Simulation summary

At the PET-OMat-S (machine-learned potential) level, Mo substituting for W in WTi2VC4 [P-1] (1 in 4) shows a substitutional energy of 0.0 eV.

At the PET-OMat-S+D3(BJ) (machine-learned potential) level, substitutional antimony on the sulfur site (SbS) in InHS [P-1, triclinic] (1 in 8) shows a substitutional energy of 2.1 eV.

At the DFT-PBEsol level, substitutional germanium on the carbon site (GeC) (next to 4 W) in W2TiSiC4 [P3m1, trigonal] (1 in 16) shows a substitutional energy of 1.6 eV.

At the r2SCAN+SOC level, substitutional gallium on the silicon site (GaSi) in W2Mo4C5Si [P3m1, trigonal] (1 in 4) (remark: doubtful: it includes the strain energy of another functional's geometry) shows a substitutional energy of 0.1 eV.

At the BLYP level, substitutional tellurium on the antimony site (TeSb) in SrCu2SnSb2 [P-3m1, trigonal] (1 in 8) (remark: doubtful: it includes the strain energy of another functional's geometry) shows a substitutional energy of -0.3 eV.

At the DFT-PBEsol level, substitutional gallium on the tin site (GaSn) in ZrIrSn [P-62c, hexagonal] (1 in 12) shows a substitutional energy of -0.2 eV.

According to DFT-r2SCAN, As substituting for Sn in Sc4Ru2GaSn [R-3m] (1 in 4) has a substitutional energy of -0.8 eV.

According to DFT-HSE06, Zn substituting for Al in Sc4Cu2GaAl [R-3m] (1 in 4) has a substitutional energy of 0.3 eV.

According to DFT-HSE06, substitutional ruthenium on the niobium site (RuNb) in A15 triniobium aluminide [Pm-3n, cubic] (1 in 24) (remark: doubtful: it includes the strain energy of another functional's geometry) has a substitutional energy of -1.1 eV.

According to vdW-DF3-opt1, substitutional germanium on the aluminum site (GeAl) in Ti2MnPt2CuAl2 [P-4m2, tetragonal] (1 in 8) (remark: doubtful: it includes the strain energy of another functional's geometry) has a substitutional energy of 1.2 eV.

At the mBEEF level, substitutional copper on the niobium site (CuNb) in lithium niobite (LiNbO2) (1 in 8) (remark: doubtful: it includes the strain energy of another functional's geometry) shows a substitutional energy of 4.9 eV.

At the DFT-r2SCAN level, substitutional vanadium on the gallium site in Ga2Te5 (digallium pentatelluride) [I4/m, tetragonal] (1 in 8) shows a substitutional energy of 0.5 eV.

According to SCAN+rVV10, substitutional sodium on the bismuth site (NaBi) in paraguanajuatite (bismuth selenide) (1 in 14) (remark: doubtful: it includes the strain energy of another functional's geometry) has a substitutional energy of -0.2 eV.

At the vdW-DF3-opt1 level, substitutional arsenic on the silicon site (AsSi) in SrRhGeSi2 [I4mm, tetragonal] (1 in 10) (remark: doubtful: it includes the strain energy of another functional's geometry) shows a substitutional energy of -0.1 eV.

At the DFT-r2SCAN level, substitutional arsenic on the germanium site (AsGe) in BaAuAl2Ge [I4mm, tetragonal] (1 in 5) shows a substitutional energy of -0.5 eV.

According to DFT-r2SCAN, Cu substituting for Ir (next to 8 Ir and 4 Ru) in RuIr3 [P4/mmm] (1 in 24) has a substitutional energy of 0.7 eV.

According to PET-OMat-S (machine-learned potential), substitutional manganese on the cobalt site (MnCo) in TaRuCoPt [Pmmm, orthorhombic] (1 in 8) has a substitutional energy of 0.1 eV.

According to DFT-r2SCAN, substitutional cobalt on the tellurium site (CoTe) in paratellurite (tellurium dioxide) (1 in 8) (remark: doubtful) has a substitutional energy of 1.6 eV.

According to DFT-r2SCAN, substitutional magnesium on the scandium site (MgSc) (site 2 of 3) in Y2Sc3AlN6 [C2, monoclinic] (1 in 12) has a substitutional energy of 3.4 eV.

According to DFT-PBEsol, substitutional titanium on the calcium site (TiCa) (next to 6 As and 6 Cu) in Ca3Cu2Ni2As4 [P-3m1, trigonal] (1 in 9) has a substitutional energy of 2.0 eV.

According to PET-MAD-S 1.6 (machine-learned potential), substitutional cadmium on the indium site (CdIn) (next to 4 As) in In3Ga2As2Sb3 [F222, orthorhombic] (1 in 9) has a substitutional energy of 0.6 eV.

According to DFT-HSE06, substitutional silicon on the aluminum site (SiAl) in HfGaAl2 [I4/mmm, tetragonal] (1 in 18) has a substitutional energy of 0.0 eV.

At the DFT-r2SCAN level, Sn substituting for As (site 2 of 2) in In3N2As [P3m1] (1 in 6) (remark: doubtful) shows a substitutional energy of 1.4 eV.

At the DFT-r2SCAN level, substitutional copper on the palladium site (CuPd) (next to 4 Ag and 8 Pd) in Pd6AuAg [P4/mmm, tetragonal] (1 in 24) shows a substitutional energy of -0.1 eV.

At the DFT-r2SCAN level, substitutional germanium on the aluminum site (GeAl) (site 4 of 4) in In2Al4N3P3 [P3m1, trigonal] (1 in 12) (remark: doubtful) shows a substitutional energy of 1.7 eV.

According to r2SCAN+rVV10+SOC, substitutional barium on the strontium site (BaSr) (site 2 of 2) in Sr5Cu2O8 [I4/mmm, tetragonal] (1 in 15) has a substitutional energy of 0.7 eV.

According to DFT-PBEsol, As substituting for P in Y4PSe2S [P2/m] (1 in 4) has a substitutional energy of 0.4 eV.

According to PET-OMat-S (machine-learned potential), substitutional boron on the carbon site (BC) (next to 1 Si and 3 W) in NbWSi2C4 [P3m1, trigonal] (1 in 16) has a substitutional energy of 0.7 eV.

According to SevenNet-0 (machine-learned potential), Cl substituting for N in rock-salt GaN [Fm-3m] (1 in 27) has a substitutional energy of 2.9 eV.

At the DFT-r2SCAN level, substitutional copper on the germanium site (CuGe) in GeS2 (germanium disulfide) [I-42d, tetragonal] (1 in 10) shows a substitutional energy of 3.1 eV.

According to DFT-r2SCAN, substitutional iron on the rhodium site (FeRh) (site 1 of 2) in MoRh2 [Pnma, orthorhombic] (1 in 16) has a substitutional energy of 1.3 eV.

According to DFT-PBEsol, substitutional lithium on the copper site (LiCu) (site 1 of 4) in Cu10Sn3 [P63/m, hexagonal] (1 in 20) has a substitutional energy of -0.7 eV.